Simulation summary

- N_O defect in amorphous InGaZnO4, mean over 3 sites with 1 In + 2 Ga + 1 Zn around the replaced O: HSE06 hybrid DFT (remark: a learned potential made the glass; not checked against measurements, and a related check on crystals missed; the RPA puts such levels lower in energy) (-1/+1) defect level below the bottom of the conduction band 0.92 eV